V_Si near the fully strained Si0.5Ge0.5/Si(001) heterointerface, Δz = 2.0 Å into Si from interface 1, site with coordination 4 (all Si) by HSE (remark: one site in one model) => minimum Si–Si distance across the vacancy (q = -1) 2.73 angstrom, max. Hirshfeld spin per atom (Si, q = -1) 0.26 Bohr magnetons